r2SCAN meta-GGA predicts that MgPb2SSe2 (Cmc21) (on the lattice of MgHg2SSe2) has a mean distance to the nearest neighbour of 2.548 Å and a mean distance from the Pb site to its 4 nearest neighbours of 2.891 Å.
HSE06 hybrid DFT gives RhTeS2 (C2/m) (+2.4% biaxial strain in the (001) plane, other dimensions held) a lowest optical phonon at the zone centre (negative if imaginary) of -41.82 cm⁻¹.
DFT (PBEsol) gives InRh2NiC (P4/mmm) (on the lattice of MgRh2NiC) a net magnetic moment of 0.00 μB per atom.
TM gives monoclinic Ga4AlBN2As4 (#8) (remark: doubtful: it includes the strain energy of another functional's geometry) an energy of mixing from Ga2AlNAs2 and Ga2BNAs2 in the P3m1 structure of 18.27 meV/atom.
DFT-LDA gives orthorhombic InAl2P2Sb (#44) a calculated band gap of 0.46 eV.
DFT (PBEsol) predicts that Au3VSSe3 (R3m) has a bulk modulus of 38 GPa.
MACE-MPA-0 (machine-learned potential) predicts that tetragonal ordered Sr2Zn0.5Mg0.5 (#123) (remark: without LO-TO splitting) has a highest zone-center phonon frequency of 155 cm⁻¹.
HSE06 hybrid DFT predicts that rhombohedral Cd2Sc3InO8 (#166) (-1.2% equibiaxial strain in (0001)) has a calculated band gap of 4.05 eV.
HSE06 hybrid DFT gives hexagonal CaPt3Cu2 (#191) (in the unit cell of BaPt3Cu2) (remark: doubtful) a density of states within about 0.2 eV of the Fermi level of 0.268 states/eV per atom.
r2SCAN meta-GGA predicts that monoclinic InBY4Sb6 (#8) has a density of 5.049 g/cm³, a mean distance to the nearest neighbour of 2.755 Å, a lattice constant a of 15.31 Å, a lattice constant b of 4.706 Å, a lattice constant c of 11.06 Å and a β of the conventional cell of 90.77 °.
HSE06 hybrid DFT predicts that cubic ScPdCoIn (#216) has a calculated band gap of 0.00 eV.
PET-OMAD-S (machine-learned potential) predicts that orthorhombic Si2CSn (#42) (+3% equibiaxial strain in (010)) has an energy relative to the unstrained cell of 20.82 meV/atom and a mean in-plane stress, positive in tension of 5.698 GPa.